{"formula": "TaC", "sg": "Fm-3m", "case": "cleavage on the (111) plane, cut between atomic planes 1.29 Å apart, with C outermost on one side and Ta on the other", "xc": "r²SCAN+rVV10 on r²SCAN geometries", "remark": "not checked against measurements; r2SCAN probably overstates the clean faces' magnetism", "sum of the unrelaxed surface energies of the two cleavage faces (γ1 + γ2) [J m-2]": 10.82, "critical stress σc for rigid cleavage, estimated at the r²SCAN peak-stress opening [GPa]": 72.0}
{"formula": "SrO", "sg": "Fm-3m", "case": "cleavage along the (211) plane, strontium and oxygen in the top layer of each fracture surface, split between planes spaced 1.05 Å apart", "xc": "PBEsol on rescaled r²SCAN geometries", "remark": "not checked against measurements", "sum of the unrelaxed surface energies of the two cleavage faces (γ1 + γ2) [J m-2]": 4.83, "critical stress σc for rigid cleavage, estimated at the r²SCAN peak-stress opening [GPa]": 22.3}
{"formula": "SiO2", "sg": "P4_2/mnm", "case": "cleavage along the (001) plane, rutile phase, mixed Si/O termination on both faces, cut through a 1.33 Å interlayer gap", "xc": "PBEsol on rescaled r²SCAN geometries", "remark": "not checked against measurements", "sum of the unrelaxed surface energies of the two cleavage faces (γ1 + γ2) [J m-2]": 9.15, "critical stress σc for rigid cleavage, estimated at the r²SCAN peak-stress opening [GPa]": 74.0}
{"formula": "TaN", "sg": "Fm-3m", "case": "cleavage along the (111) plane, cleaved between atomic layers 1.27 Å apart, one surface Ta-terminated and the other N-terminated", "xc": "r²SCAN+rVV10 on r²SCAN geometries", "remark": "not checked against measurements; in r2SCAN the structure is unstable, or nearly so, even before it's strained; the slab has begun to turn into another phase", "sum of the unrelaxed surface energies of the two cleavage faces (γ1 + γ2) [J m-2]": 6.45}